Computed values

crystal; space group; system; theory; remark; surface energy [J/m2]
gadolinium dodecaboride(001) surface; Fm-3m, cubic; 7.5 Å film; SevenNet-0 (machine-learned potential); -; 2.40
Hg4S2SeTe(010) surface; Cm, monoclinic; 8.6 Å film; MACE-MPA-0 (machine-learned potential); -; 0.08
YNi2Ge2; I4/mmm; (100) surface, 8.1 Å film; LDA; doubtful: it includes the strain energy of another functional's geometry; 1.92
In2PSb(11-20) surface; R3m, rhombohedral; 8.9 Å film; PBE; -; 0.35
palladium ditelluride(111) surface; Pa-3, cubic; 3.8 Å film; PBEsol; -; 0.63
MoGe2; Pnma; (001) surface, 12.8 Å film; LDA; doubtful: it includes the strain energy of another functional's geometry; 2.59
LiYAlSi2(100) surface; Imm2, orthorhombic; 8.1 Å film; PBE; -; 0.98
Ga3Al2As5(11-20) surface; R3m, rhombohedral; 4.1 Å film; PET-OMAD-S (machine-learned potential); -; 0.60
bismuth oxytelluride(101) surface; I4/mmm, tetragonal; 11.3 Å film; PBE; doubtful: it includes the strain energy of another functional's geometry; 0.39
AlBAs2(11-20) surface; R3m, rhombohedral; 3.7 Å film; revPBE+D3(BJ); doubtful: it includes the strain energy of another functional's geometry; 0.81
TiRuSi(001) surface; Pnma, orthorhombic; 14.5 Å film; PBE; -; 2.42
PtNiGeSi; P21/m; (010) surface, 7.1 Å film; r2SCAN; -; 1.57